{"formula": "ordered Hg0.75Zn0.25Te(110) slab", "sg": "I-42m, tetragonal", "xc": "r²SCAN", "surface energy σ [J/m^2]": 0.19}
{"formula": "Hf2MnSi2", "sg": "C2/m, monoclinic", "xc": "r²SCAN", "D_calc [g/cm^3]": 9.64, "energy relative to competing phases [meV/atom]": 42, "atomization energy per atom [eV atom⁻¹]": 5.79, "electronic density of states at the Fermi level N(EF) [per eV per atom]": 0.53}
{"formula": "triclinic CuWO4", "sg": "P-1", "xc": "r2SCAN, for its lowest face", "surface energy γ [J/m^2]": 0.43, "surface IP [eV]": 6.93}
{"formula": "clinobarylite (BaBe2Si2O7)", "xc": "r2SCAN0", "formation energy from the elements [eV atom⁻¹]": -3.22}
{"formula": "rocksalt BaS", "xc": "r2SCAN+rVV10", "total magnetic moment per atom [μB/atom]": 0.00}
{"formula": "NiPt2Te2", "sg": "Ibam", "xc": "r2SCAN+rVV10", "calculated Eg [eV]": 0.00}
{"formula": "La8SnBi5", "sg": "I-4, tetragonal", "xc": "r²SCAN", "total magnetic moment per atom [μB/atom]": 0.34}
{"formula": "CaTi(BO3)2", "sg": "R-3, rhombohedral", "xc": "r2SCAN+U, scaled to measurement", "Mn²⁺ luminescence energy from r2SCAN+U [eV]": 2.22}
{"formula": "PtAs", "sg": "P-3m1, trigonal", "case": "Si_i", "xc": "r²SCAN", "single-atom silicon binding energy in the host [eV]": -0.77, "excess volume of the cell with one added Si atom over the pristine cell [Å3]": 14.3, "total magnetic moment of the cell with one extra Si atom relative to the pristine cell [μ_B]": 0.00}
{"formula": "Ba3ZnB5O10(PO4)", "sg": "Pmn2_1, orthorhombic", "case": "(101) face", "xc": "r²SCAN", "remark": "may be polar", "surface energy σ [J/m^2]": 0.68}
{"formula": "U2V2O11(10-2) slab", "sg": "P2_1/c, monoclinic", "xc": "band alignment (HSE06, as a correction to r2SCAN)", "remark": "about 1.0 eV less on a face of like energy", "HSE06 conduction band offset relative to GaN [eV]": -1.04, "lower of the electron and hole barriers from GaN (HSE06, most stable facet) [eV]": -1.04}
{"formula": "Ca2Mg(CO3)3", "sg": "P-3c1, trigonal", "xc": "HSE06", "calculated Eg [eV]": 6.99}